Compound & Space group & Case & Theory & Remark & Fraction of the adsorbate-free film's ballistic conductance along the same lattice direction \\
\hline
tetragonal MoSi$_{2}$ & #139 & unsupported 0.78-nm-thick nanosheet with (001) faces, made, 6 atomic planes, both sides ending in Si 1.29 Å above the adjacent Mo plane as cut, ordered H overlayer adsorbed on the upper side at 9.7 atoms nm⁻², current in the [010] direction at 300 K & RPBE on rescaled r²SCAN geometries & not checked against measurements; for the clean film: very sensitive to the Fermi level & 2.04 \\
MoP & P-6m2 & free-standing 0.8 nm thick (0001) film, 5 atomic layers, both faces Mo-terminated, with 5.5 O atoms/nm² adsorbed in an ordered layer on the top face, 300 K, current along [11-20] & PBEsol + non-self-consistent spin-orbit coupling on rescaled r²SCAN geometries & not checked against measurements; for the clean film: functionals differ widely on its moments & 0.600 \\
cubic Rh & #225 & unsupported 0.76-nm-thick nanosheet with (100) faces, made, 4 atomic layers thick, top surface covered by an ordered nitrogen overlayer at 6.9 atoms nm⁻², T = 300 K, current ∥ [001] & DFT-r2SCAN & not checked against measurements; for the clean film: magnetic here, unlike the bulk, perhaps spuriously; for the clean film: functionals differ widely on its moments & 0.766 \\
NiSi & Pnma & free-standing 0.84 nm thick (001) film, 12 atomic layers, both faces Si-terminated and cut 0.59 Å above the next Ni layer, with 5.9 F atoms/nm² adsorbed in an ordered layer on the top face, 300 K, current along [010] & DFT-r2SCAN & not checked against measurements; for the clean film: a slightly lower magnetic state may exist & 0.871 \\
cubic Ir & #225 & unsupported 1.09-nm-thick nanosheet with (110) faces, made, 8 atomic layers thick, top surface covered by an ordered oxygen overlayer at 9.5 atoms nm⁻², T = 300 K, current ∥ [001] & PBEsol on rescaled r²SCAN geometries & not checked against measurements; for the clean film: a lower magnetic state may have been missed; for the clean film: functionals differ widely on its moments & 0.757 \\
cubic Mo & #229 & unsupported 1.1-nm-thick nanosheet with (100) faces, made, 7 atomic layers thick, top surface covered by an ordered hydrogen overlayer at 10.1 atoms nm⁻², T = 300 K, current ∥ [001] & PBEsol on rescaled r²SCAN geometries & not checked against measurements; for the clean film: functionals differ widely on its moments & 0.858 \\
cubic CoSi & #198 & unsupported 0.66-nm-thick nanosheet with (100) faces, made, 12 at. layers, each face Co/Si-term. and cut 0.87 Å above next Co/Si layer, ordered H(ads) on top face, 5.2 at./nm², T = 300 K, I ∥ lower-conductance in-plane <100> & DFT-r2SCAN & not checked against measurements; magnetic here, unlike the bulk, perhaps spuriously; for the clean film: functionals differ widely on its moments & 0.605 \\
hexagonal TaN & #187 & unsupported 0.72-nm-thick nanosheet with (0001) faces, made, conduction along [11$\bar{2}$0] at 300 K, ordered array of 6.7 nitrogen adatoms per nm² on the upper face of 5 atomic layers ending in tantalum on both sides & PBEsol + non-self-consistent spin-orbit coupling on rescaled r²SCAN geometries & not checked against measurements; for the clean film: functionals differ widely on its moments & 0.882 \\
cubic NiAl & #221 & unsupported 0.72-nm-thick nanosheet with (100) faces, made, conduction along [010] at 300 K, ordered array of 6.1 nitrogen adatoms per nm² on the upper face of 5 atomic layers ending in aluminum on both sides & DFT-r2SCAN & not checked against measurements; for the clean film: a slightly lower magnetic state may exist & 0.628 \\